Simulation summary

Within HSE06, KLi₂F₃ (#71) ((010) biaxial strain, ε = +1.6%) is found to have a computed band-gap energy of 9.21 eV.